Computed values

* MgCdPCl (Pmm2): PBE Debye temperature from elastic constants 227.6 K
* Cs2Pb2Cl3Br3 (P-4m2), +3% biaxial strain in the (001) plane: PBEsol direction-averaged hole mass m_h (harmonic mean) 0.216 m_0